AlN (aluminum nitride), chromium atom occupying an aluminum lattice site, charge +1, spin 1, about C3v symmetry, nucleus: Cr with 4 N at 1.86 to 1.89 Å, part of the defect and with the most spin by PBEsol on HSE06 geometries (remark: transition-metal guests' couplings missed their lab check; the orbital term is left out, and may be large) → isotropic component of the chromium-53 hyperfine tensor 20.7 MHz, ⁵³Cr dipolar hyperfine coupling A_dip (A∥ = A_iso + 2A_dip) -2.52 MHz
surface step TiO(CH3CH(CH3)O)2* → TiO(CH3CH(CH3)O)* + CH3CH(CH3)O* on the N/Ti-terminated TiN(100) surface by harmonic transition-state theory on optB88-vdW//rev-vdW-DF2 (remark: the same calculation in rev-vdW-DF2 missed its lab check on barriers) → base-10 logarithm of the forward reaction rate constant in s⁻¹ at 200 °C -7.8, base-10 logarithm of the forward reaction rate constant in s⁻¹ at 300 °C -4.2, base-10 logarithm of the forward reaction rate constant in s⁻¹ at 400 °C -1.8, log10 of the reverse rate constant in s⁻¹ at 300 °C, per site at unit coverages 5.8
gas-phase ligand exchange Ir(Me-amd)(CO)2 + Al(CH3)3 → Ir(CH3)(CO)2 + Al(Me-amd)(CH3)2, Me-amd: N,N'-dimethylacetamidinate by ωB97X-D3(BJ) → r(Ir–N) of the reacting bond in the first reactant 2.08 Å, MBO of the reacting Ir–N bond in reactant 1 1.02, Ir Hirshfeld charge (first reactant) 0.06 e, reacting Al-C bond distance in reactant 2 1.96 Å, Mayer bond order of the reacting Al-C bond in the second reactant 1.05, Hirshfeld (stockholder) charge of aluminum in the second reactant 0.59 e
reaction Cu(vtms)* → Cu* + vtms* on Cu(111), vtms: vinyltrimethylsilane, SiC5H12 by optB88-vdW//rev-vdW-DF2 (remark: the same calculation in rev-vdW-DF2 missed its lab check; DFT didn't follow the whole path) → Ea from the adsorbed reactant 0.79 eV
O vacancy capturing one H in amorphous In-Hf-O (In:Hf = 5:1), mean over sites by DD-PBE0 (remark: a learned potential made the glass; not checked against measurements; leaves out levels buried in the valence band, so may be too shallow; some of its traps are shallow in r2SCAN, and may ionise in a larger cell) → occupied Kohn-Sham defect level with respect to the conduction band edge, charge -1 -1.32 eV
gas-phase dissociation MgCp(tBu)⁻ → MgCp⁻ + tBu by ωB97M-V//ωB97X-D3(BJ) (remark: not checked against measurements; the ion is at best metastable) → energy change on dissociation at 0 K 1.09 eV
amorphous 3:2:1 indium-gallium-zinc oxide, O atom (bonded to 1 In, 1 Ga and 1 Zn; 2.46 Å from the defect) at an O vacancy (charge +2; the missing O was bonded to 1 In, 2 Ga and 1 Zn; nearest metals In at 2.3 Å, Ga at 2.3 Å, Ga at 2.4 Å, Zn at 2.9 Å and Ga at 3.0 Å) by LAK on r2SCAN geometries (remark: such values missed their lab check; a learned potential made the glass) → ¹⁷O quadrupolar coupling constant C_Q 4.79 MHz
amorphous 2:3:1 indium-gallium-zinc oxide, O atom (bonded to 2 In and 1 Ga at 1.84 to 2.18 Å), defect-free, quenched sample 8 by r2SCAN (remark: such values missed their lab check; a learned potential made the glass) → ¹⁷O quadrupolar coupling constant C_Q 4.80 MHz, EFG tensor asymmetry 0.80
A-type lanthana, nickel atom occupying a lanthanum lattice site, net spin 6 μB at charge +3 and 5 μB at charge +2 by DD-r2SCAN (remark: the same atoms are lower as another defect; the spin is unsure) → ΔQ in the one-dimensional configuration coordinate diagram (+3/+2) 3.40 amu^½ Å, maximum atomic displacement between charge states +3 and +2 0.16 Å
gas-phase metathesis InCl3 + Al(N(CH3)2)3 → In(N(CH3)2)Cl2 + Al(N(CH3)2)2Cl by ωB97X-D3(BJ) → r(In–Cl) of the reacting bond in the first reactant 2.28 Å, MBO of the reacting In–Cl bond in reactant 1 1.06, In Hirshfeld charge (first reactant) 0.67 e, reacting Al-N bond distance in reactant 2 1.78 Å, Mayer bond order of the reacting Al-N bond in the second reactant 1.11, Hirshfeld (stockholder) charge of aluminum in the second reactant 0.58 e
amorphous 1:3:6 indium-gallium-zinc oxide, O atom (bonded to 1 In, 1 Ga and 1 Zn; 2.88 Å from the defect) at an O vacancy (charge +2; the missing O was bonded to 1 Ga and 3 Zn; nearest metals Zn at 2.0 Å, Zn at 2.1 Å, Zn at 2.1 Å, Ga at 2.5 Å and Zn at 3.2 Å) by HSE06 on r2SCAN geometries (remark: such values missed their lab check; a learned potential made the glass) → ¹⁷O quadrupolar coupling constant C_Q 5.23 MHz
Ru(0001) surface carrying 7.9 adsorbed iodine atoms per nm², with no termination before adsorption, removal of one surface atom as RuI(g), 0.76 nm² cell by rev-vdW-DF2//r2SCAN+rVV10 (remark: not checked against measurements; an upper bound) → removal energy of the most easily removed site found, with surface species providing any ligands 6.48 eV
initially bare Mo(110), then modified (added N: 7.2 per nm²), recoil ejection of MoN from the surface, kick along the outward normal to the group MoN as a whole with ligands that it shared with its neighbours, which has 10 Mo-Mo, 1 Mo-N and 2 N-Mo bonds to the surface and whose Mo lies 1.01 Å below the highest atom, 0.84 nm² cell at 0 K, one trajectory after a recoil of 16.71 eV by r2SCAN molecular dynamics → increase in potential energy at t = 92.17 fs 9.48 eV, increase in potential energy at t = 111.72 fs 10.81 eV, increase in potential energy at t = 132.5 fs 10.78 eV, increase in potential energy at t = 151.83 fs 12.13 eV
OH-covered SiO2 (101) surface (α-cristobalite model) with 4.9 (Si-O)3Si-OH groups per nm², etch step (*O)3SiF + HF(g) + NH3(g) → (*O)2SiF2 + *OH + NH3(g) (HF breaking the Si-O back bond, with NH3 as the proton's relay), 1.63 nm² cell by ωB97M-V//r2SCAN+rVV10 with a CCSD(T) cluster correction (remark: not checked against measurements; a better way to the gas may need less) → energy to desorb the gaseous product 0.58 eV
P on Si's site near the interface of HfO2/SiO2 on Si(001), 2.1 Å into the Si from interface 1, the upper (001) face of Si against SiO2 by HSE06 (remark: one site in one model; shallow levels aren't counted; includes a wider rearrangement of the stack) → stable charge state at the Si VBM 1 e, equilibrium defect charge for the Fermi level at EC of Si 0.00 e
ZnO (zinc(II) oxide), iridium atom occupying a zinc lattice site, net spin 0 μB at charge +3 and 1 μB at charge +2 by DD-r2SCAN + one-dimensional multiphonon theory with HSE06 coupling (remark: from an extrapolated curve; other routes probably dominate; such values missed their lab check badly, and real capture can be far faster) → electron capture cross-section σn at 300 K via direct multiphonon emission, defect charge q = +3 before capture 2.2e-18 cm²
fluorite calcium fluoride, pair made of an oxygen atom occupying a fluorine lattice site and an oxygen atom occupying a fluorine lattice site, in its lowest form at each charge by r2SCAN (remark: the supercell may bias an open shell's anisotropy; not checked against measurements) → biaxial strain coefficient of the defect formation energy ((001) plane, tensile positive), lowest value over all orientations, charge state +2, Fermi energy at the valence-band edge -124 meV/%, biaxial strain coefficient of the defect formation energy ((001) plane, tensile positive), highest value over all orientations, charge state +2, Fermi energy at the valence-band edge -112 meV/%, strain derivative of the defect formation energy for uniaxial stress along [110] (tensile strain positive), charge state +2, EF at the VBM, minimum over defect orientations -78 meV/%, maximum strain derivative of the defect formation energy over orientations, uniaxial tension along [110], charge state +2, Fermi level at the VBM 12 meV/%
o-HfO2 (Pca2₁, polar) with 3.12% of O sites vacant and uncompensated, clamped to the polar phase's (001) plane at -2% biaxial strain, in its own lowest orientation, Hf32O62 cell by PBEsol (remark: not checked against measurements) → computed Eg (counting any defect levels) 1.29 eV
FeCl2 bulk phase (C2/m), etch reaction FeCl2(s) + TMEDA(g) → FeCl2(TMEDA)(g) (TMEDA = tetramethylethylenediamine) by r2SCAN+rVV10 → total reaction energy per atom removed -0.13 eV
zinc-blende GaAs (F-43m), Be on Ga's site next to Si on Ga's site, charge 0, atom: Si with 4 As at 2.39 to 2.41 Å, part of the defect by HSE06 ΔSCF on r2SCAN geometries (remark: such values missed their lab check; one k-point can split like atoms by about 0.3 eV; the frozen core may make Si's shifts 10 to 20% too large) → Si 2p binding energy minus that of silicon substituting for gallium in charge state +1 -0.27 eV
an N vacancy with added 2 F near the interface of HfO2 on GaN(0001), 1.5 Å into the GaN from interface 1, the Ga face, (0001), of GaN against HfO2 by HISS (remark: one site in one model; shallow levels aren't counted; includes a wider rearrangement of the stack) → stable defect charge at EF − EV = 0, with EV that of GaN 1 e, stable charge state for the Fermi level at the GaN conduction band minimum -1 e
pristine monoclinic ZrO2(-111), ligand transfer O* + TiF4 → O-TiF3* + F*, which hands F to a top Zr atom (originally bonded to 6 O), 1.33 nm² cell by HSE06-D3(BJ)//r2SCAN+rVV10 (remark: not checked against measurements) → adsorption energy before reaction (negative if bound) -2.94 eV, reaction energy relative to the separated reactants -2.82 eV
GeH4 adsorbed on fluorinated bixbyite In2O3(111), with 3.4 bridging F per nm², coverage 0.56 per nm², intact by RPBE-D3//r2SCAN+rVV10 (remark: not checked against measurements; at best metastable, as a reacted form is lower in r2SCAN+rVV10) → ΔE_ads (negative means binding) -0.32 eV
Sr-Si co-doped h-BN-like GaN (4.17% Sr, 4.17% Si of cation sites), constrained to be planar, stress-free, one quasi-random Ga44Sr2Si2N48 cell by r2SCAN+rVV10 → effective coordination number of nitrogen 3.5, mean bond distance of N to its bonded neighbours 1.941 Å